compound & space group & case & method & maximum distance from Li to its first-shell neighbors [Å] & lattice strain perpendicular to the (001) planes [%] \\
\hline
MnLi2F4 & Cmmm, no. 65 & (001)-plane biaxial strain: +1% & GGA-PBEsol & 1.944 & -0.864 \\